We ran rev-vdW-DF2 on Hf(MeCp)(NH3) adsorbed on Hf/N-terminated HfN(100) (remark: the program warned about an electronic state) and found that its Hf-N bond length within the adsorbate is 2.34 Å.